| formula | symmetry | case | functional | remark | result |
|---|---|---|---|---|---|
| WC | P-6m2 | free-standing 0.71 nm thick (0001) film, 5 atomic layers, both faces W-terminated, with 6.8 F atoms/nm² adsorbed in an ordered layer on the top face, 300 K, current along [11-20], by projection on atomic spheres | r²SCAN | - | ballistic conductance projected onto the F adsorbate, normalized to the total 1.2 %; G_layer/G_total (ballistic, layer 1 from the top, W) 34.6 %; G_layer/G_total (ballistic, layer 2 from the top, C) 1.2 %; G_layer/G_total (ballistic, layer 3 from the top, W) 22.1 %; G_layer/G_total (ballistic, layer 4 from the top, C) 3.5 %; G_layer/G_total (ballistic, layer 5 from the top, W) 37.4 % |
| TaN | Fm-3m | free-standing 0.78 nm thick (110) film, 5 atomic layers, 300 K, current along [1-10], by projection on atomic spheres | r²SCAN | magnetic here, unlike the bulk, perhaps spuriously | layer-resolved ballistic conductance fraction (layer 1 from the top, mixed Ta–N plane) 24.8 %; layer-resolved ballistic conductance fraction (layer 2 from the top, mixed Ta–N plane) 17.5 %; layer-resolved ballistic conductance fraction (layer 3 from the top, mixed Ta–N plane) 15.3 % |
| hexagonal Os | #194 | self-supporting film (orientation (0001), thickness 0.65 nm), 3 atomic layers, with 7.7 Cl atoms/nm² adsorbed in an ordered layer on the top face, 300 K, current along [11-20], by projection on atomic spheres | r²SCAN | the adsorbed atoms are so close that they probably repel and overlap | ballistic conductance projected onto the Cl adsorbate, normalized to the total 4.3 %; ballistic conductance projected onto layer 1 from the top, normalized to the total 36.1 %; ballistic conductance projected onto layer 2 from the top, normalized to the total 17.3 %; ballistic conductance projected onto layer 3 from the top, normalized to the total 42.3 % |
| cubic CoSi | #198 | self-supporting film (orientation (100), thickness 1.75 nm), 32 atomic layers, both faces Co/Si-terminated and cut 0.87 Å above the next Co/Si layer, with 5.2 H atoms/nm² adsorbed in an ordered layer on the top face, 300 K, current along the more conductive in-plane <100> axis, by projection on atomic spheres | r²SCAN | magnetic here, unlike the bulk, perhaps spuriously; functionals differ widely on its moments | G_layer/G_total (ballistic, layer 12 from the top, Co) 4.2 %; G_layer/G_total (ballistic, layer 13 from the top, Co) 3.2 %; G_layer/G_total (ballistic, layer 14 from the top, Si) 0.2 %; G_layer/G_total (ballistic, layer 15 from the top, Si) 0.1 %; G_layer/G_total (ballistic, layer 16 from the top, Co) 3.3 %; G_layer/G_total (ballistic, layer 17 from the top, Co) 2.9 % |
| hexagonal Ru | #194 | self-supporting film (orientation (11-20), thickness 0.68 nm), 5 atomic layers, with 5 F atoms/nm² adsorbed in an ordered layer on the top face, 300 K, current along [0001], by projection on atomic spheres | r²SCAN | magnetic here, unlike the bulk, perhaps spuriously; functionals differ widely on its moments | ballistic conductance projected onto the F adsorbate, normalized to the total 0.9 %; ballistic conductance projected onto layer 1 from the top, normalized to the total 19.1 %; ballistic conductance projected onto layer 2 from the top, normalized to the total 16.6 %; ballistic conductance projected onto layer 3 from the top, normalized to the total 19.1 %; ballistic conductance projected onto layer 4 from the top, normalized to the total 19.1 %; ballistic conductance projected onto layer 5 from the top, normalized to the total 25.1 % |